We ran GGA-PBEsol on titanium vanadium boride (Ti2VB2) (P4/mbm) and found that its volume per atom is 11 Å^3/atom. We ran GGA-PBEsol on Ca2Zn3Se4Te (Imm2) and found that its ΔHf is -1.0 eV/atom. We ran MACE-MPA-0+D3(BJ) (machine-learned potential) on Ba2Sr2Ti2Te7Se (P1) and found that its volume per atom is 34 Å^3/atom. We ran mTASK on In2Si2S3O3 (P1) (uniaxially strained by -1% along [001]) and found that its theoretical bandgap energy is 2.8 eV. We ran N12 on the Zn-Ir-Ga compound ZnIr2Ga (Fm-3m) (using the ZnCo2Ga cell parameters) and found that its softest optical mode frequency at q = 0 (negative if unstable) is 204.6 1/cm. We ran RPA@PBEsol on manganese hafnium fluoride (MnHfF6) (R-3) (remark: doubtful: it includes the strain energy of another functional's geometry) and found that its ΔHf is -3.5 eV/atom. We ran rev-vdW-DF2 on magnesium yttrium gallium silicide (Mg2Y6Ga3Si) (I4mm) (under biaxial strain of -0.8% in the (001) plane) and found that its DOS near EF (about ±0.4 eV) is 0.689 states/eV per atom. When B2 TiCo (Pm-3m) (under biaxial strain of +1% in the (110) plane) is calculated with LDA, the theoretical bandgap energy is 0.0 eV. As measured, unstrained TiCo (Pm-3m) has a band gap of 0 eV (a metal, no gap).